DFT results

harmonic transition-state theory on RPBE//rev-vdW-DF2 predicts that the reaction SiHCl3* → SiHCl2* + Cl* on Co/Si-terminated CoSi(100) precovered with 1.9 (EtCp) per nm² (1.56 nm² cell) (remark: any barrier to entering the layer is left out; DFT didn't follow the whole path) has a log10 of the reaction probability per collision from the gas (300 °C, if the layer doesn't block it) of -11.1.
harmonic transition-state theory on r²SCAN+rVV10//rev-vdW-DF2 gives HCOOH* → HCOO* + H* on Cp-precovered Rh(111) (1.3 Cp/nm²) (1.57 nm² cell) (remark: the same calculation in rev-vdW-DF2 missed its lab check on clean surfaces' barriers; any barrier to entering the layer is left out; the slab's lower magnetic state isn't used) a log10 of the reaction probability per collision from the gas (300 °C, if the layer doesn't block it) of 0.0.
harmonic transition-state theory on RPBE//rev-vdW-DF2 predicts that CH3CH(CH3)OH* → CH3CH(CH3)O* + H* on EtCp-precovered Mo(110) (2.3 EtCp/nm²) (1.75 nm² cell) (remark: any barrier to entering the layer is left out; may be too fast, as any rise to the separated fragments isn't counted) has a log10 of the reaction probability per collision from the gas (300 °C, if the layer doesn't block it) of -12.6.
harmonic transition-state theory on optB88-vdW//rev-vdW-DF2 predicts that decomposition of adsorbed Ru(CH2CHCHCH2)(CO)3 to adsorbed Ru(CO)3 and adsorbed CH2CHCHCH2 on Ru(0001) with 10.1 preadsorbed H atoms per nm² (1.59 nm² cell) (remark: the same calculation in rev-vdW-DF2 missed its lab check on clean surfaces' barriers; the barrier may be too high, as the path starts above the reactants' lowest state; the search may have missed a lower arrangement of the layer; no saddle was found on the path; may be too fast, as any rise to the separated fragments isn't counted) has a log10 of the reaction probability per collision from the gas (300 °C, if the layer doesn't block it) of 0.0.
harmonic transition-state theory on r²SCAN+rVV10//rev-vdW-DF2 gives the reaction Ru(tmm)(CO)3* → Ru(tmm)(CO)2* + CO* on Al-terminated RuAl(100) precovered with 14.9 Al per nm² (1.61 nm² cell, tmm: trimethylenemethane) (remark: the same calculation in rev-vdW-DF2 missed its lab check on clean surfaces' barriers; the saddle has no imaginary mode on a rigid slab; the surface itself rearranges; the layer is metastable; may be too fast, as any rise to the separated fragments isn't counted) a log10 of the reaction probability per collision from the gas (300 °C) of 0.0.
harmonic transition-state theory on optB88-vdW//rev-vdW-DF2 gives the reaction AlH2(acac)* → AlH2* + acac* on Ir(111) (acac: acetylacetonate) (remark: the same calculation in rev-vdW-DF2 missed its lab check on barriers; the barrier may be far too high, as the path may not begin at the reactant's lowest pose) a log10 of the reaction probability per collision from the gas (300 °C) of 0.0.
harmonic transition-state theory on r²SCAN+rVV10//rev-vdW-DF2 predicts that the reaction Si2H6* → 2 SiH3* on Si-terminated IrSi(011) (axes b < a < c) precovered with 5.1 F per nm² (1.57 nm² cell) (remark: the same calculation in rev-vdW-DF2 missed its lab check on clean surfaces' barriers; any barrier to entering the layer is left out; only an estimate, as no saddle converged; further bonds break past the saddle) has a log10 of the reaction probability per collision from the gas (300 °C, if the layer doesn't block it) of -2.0.
harmonic transition-state theory on RPBE//rev-vdW-DF2 predicts that dissociation of adsorbed Ti(CH3)Cl3 into Ti(CH3)Cl2* and Cl* on Al-terminated Al3Ti(110) bearing 7.1 CH3 per nm² (1.4 nm² cell) (remark: the layer has a lower arrangement that the search missed; the surface itself rearranges; the layer rearranges into a higher form than its reference, and a lower one may exist; the search may have missed a lower arrangement of the layer; the layer is metastable; a lower path may have been missed; only an estimate, as no saddle converged; may be too fast, as any rise to the separated fragments isn't counted) has a log10 of the reaction probability per collision from the gas (300 °C, if the layer doesn't block it) of -34.5.
harmonic transition-state theory on rev-vdW-DF2 predicts that the reaction SiH3CH3* → CH3* + SiH3* on Si-terminated tetragonal MoSi2(112) precovered with 5.6 I per nm² (1.24 nm² cell) (remark: this method missed its lab check on clean surfaces' barriers; the barrier may be far too high, as the path may not begin at the reactant's lowest pose; the surface itself rearranges; the layer rearranges into a higher form than its reference, and a lower one may exist; the search may have missed a lower arrangement of the layer) has a log10 of the reaction probability per collision from the gas (300 °C, if the layer doesn't block it) of -21.1.
harmonic transition-state theory on RPBE//rev-vdW-DF2 gives the reaction Ti(N(CH3)2)3(Cp)* → Ti(cyclo[CCHCHCHCH])(N(CH3)2)3* + H* on Si-terminated C54-TiSi2(111) precovered with 8.8 Cl per nm² (1.82 nm² cell) (remark: the surface itself rearranges; counts from the reactant's rearranged layer; the top may be too high, as its layer is in a higher form than the reactant's; may include a further rebuilding of the surface; may be too fast, as any rise to the separated fragments isn't counted) a log10 of the reaction probability per collision from the gas (300 °C, if the layer doesn't block it) of -37.0.
harmonic transition-state theory on rev-vdW-DF2 predicts that the reaction Al(CH3)2Cl* → Al(CH3)2* + Cl* on Al/Ni-terminated NiAl(110) precovered with 7.5 CH3 per nm² (0.94 nm² cell) (remark: this method missed its lab check on clean surfaces' barriers; the layer has a lower arrangement that the search missed; the barrier may be far too high, as the path may not begin at the reactant's lowest pose; the layer rearranges into a higher form than its reference, and a lower one may exist; any barrier to entering the layer is left out) has a log10 of the reaction probability per collision from the gas (300 °C, if the layer doesn't block it) of -9.5.
harmonic transition-state theory on rev-vdW-DF2 predicts that the reaction SiH4* → SiH3* + H* on Si-terminated tetragonal WSi2(112) precovered with 18.5 W per nm² (1.24 nm² cell) (remark: this method missed its lab check on clean surfaces' barriers; the surface itself rearranges; the layer rearranges into a higher form than its reference, and a lower one may exist; the layer is metastable; only an estimate, as no saddle converged) has a log10 of the reaction probability per collision from the gas (300 °C) of 0.0.
harmonic transition-state theory on optB88-vdW//rev-vdW-DF2 predicts that the decomposition of Ni(CH2CHCH2)2* to Ni(CH2CHCH2)* + CH2CHCH2* on N(CH3)2-covered Ni/Si-terminated NiSi(111) at 2.6 N(CH3)2/nm² (1.16 nm² cell) (remark: the same calculation in rev-vdW-DF2 missed its lab check on clean surfaces' barriers; the layer rearranges into a higher form than its reference, and a lower one may exist; any barrier to entering the layer is left out; no saddle was found on the path; may be too fast, as any rise to the separated fragments isn't counted) has a log10 of the reaction probability per collision from the gas (300 °C, if the layer doesn't block it) of 0.0.
harmonic transition-state theory on RPBE//rev-vdW-DF2 predicts that the reaction AlH3(N(CH3)3)* → AlH2(N(CH3)3)* + H* on Al-terminated Al3Ta(110) precovered with 3.6 N(CH3)2 per nm² (1.4 nm² cell) (remark: the layer rearranges into a higher form than its reference, and a lower one may exist; any barrier to entering the layer is left out; only an estimate, as no saddle converged; may be too fast, as any rise to the separated fragments isn't counted) has a log10 of the reaction probability per collision from the gas (300 °C, if the layer doesn't block it) of -14.5.
harmonic transition-state theory on r²SCAN+rVV10//rev-vdW-DF2 predicts that the reaction Cu(hfac)(cod)* → Cu(cyclo[CCH2CH2CHCHCH2CH2CH])(hfac)* + H* on Al-terminated θ-CuAl2(001) (cod: 1,5-cyclooctadiene, hfac: hexafluoroacetylacetonate) (remark: the same calculation in rev-vdW-DF2 missed its lab check on barriers; a lower path, on which other bonds change too, may exist; it probably has a faster way to split) has a log10 of the reaction probability per collision from the gas (300 °C) of 0.0.
harmonic transition-state theory on optB88-vdW//rev-vdW-DF2 predicts that the reaction SiH2I2* → SiHI2* + H* on Si-terminated NbSi2(10-12) precovered with 7.8 CH3 per nm² (1.53 nm² cell) (remark: the same calculation in rev-vdW-DF2 missed its lab check on clean surfaces' barriers; the surface itself rearranges; the layer rearranges into a higher form than its reference, and a lower one may exist; may include a further rebuilding of the surface; any barrier to entering the layer is left out) has a log10 of the reaction probability per collision from the gas (300 °C, if the layer doesn't block it) of -10.8.
harmonic transition-state theory on RPBE//rev-vdW-DF2 gives the reaction Co(acac)3* → Co(CH3C(O)CHC(CH2)O)(acac)2* + H* on Si-terminated CoSi2(111) precovered with 6.1 H per nm² (1.49 nm² cell, acac: acetylacetonate) (remark: any barrier to entering the layer is left out; may be too fast, as any rise to the separated fragments isn't counted) a log10 of the reaction probability per collision from the gas (300 °C, if the layer doesn't block it) of -28.2.
harmonic transition-state theory on RPBE//rev-vdW-DF2 gives Si2Cl6* dissociation into SiCl2SiCl3* and Cl* on Si-terminated Mo3Si(110) with 5.9 preadsorbed Br atoms per nm² (1.35 nm² cell) (remark: DFT didn't follow the whole path; may be too fast, as any rise to the separated fragments isn't counted) a log10 of the reaction probability per collision from the gas (300 °C, if the layer doesn't block it) of -28.5.
harmonic transition-state theory on rev-vdW-DF2 predicts that the reaction ScCp3* → ScCp2* + (Cp)* on Al/Sc-terminated Al3Sc(111) precovered with 10.3 Sc per nm² (2.03 nm² cell) (remark: this method missed its lab check on clean surfaces' barriers; the program warned about an electronic state; only an estimate, as no saddle converged; may be too fast, as any rise to the separated fragments isn't counted) has a log10 of the reaction probability per collision from the gas (300 °C) of 0.0.